Calculated properties

At the r2SCAN meta-GGA level, monoclinic Pr4 Sb3 Se1 (space group P2/c, no. 13) (remark: 4f moments left out) shows a net magnetization of 0.00 Bohr magnetons per atom. At the rev-vdW-DF2 level, rhombohedral Bi1 Sb1 Se2 Te1 (space group R3m, no. 160) shows an E_compound − E_competing phases of 18 meV per atom.